{"compound": "0.25 ML O(hcp)/Ru(0001)-(2×2)", "system": "surface Ru atom (bonded to 9 Ru, and to Cl of the adsorbate; 1.2 Å below the adsorbate-free surface's top heavy atom) beside intact adsorbed SiH3Cl, coverage 0.99 per nm²", "method": "r2SCAN+rVV10", "remark": "at best metastable, as a reacted form is lower", "lower end of the Ru–Ru bond-length range [Å]": 2.58, "max. Ru-Ru bond distance [Å]": 2.72, "interatomic distance of the Ru-Cl bond (substrate to adsorbate) [Å]": 2.57}